{"formula": "isolated slab with 8 metal-atom layers built from bulk P42/nmc Hf0.5Zr0.5O2 in the (112) orientation", "case": "indexed on a 3.6 × 3.6 × 5.2 Å cell, Hf and Zr in alternate planes, with 5 H2O taken up on each face per 37 Å² cell", "xc": "r²SCAN+rVV10", "remark": "this method missed its lab check; the film left that phase as it relaxed, and what it became depends on the search; rough, as the bare film leaves this phase", "energy change from the bare film (per H2O taken up, negative if favorable) [eV]": -1.337}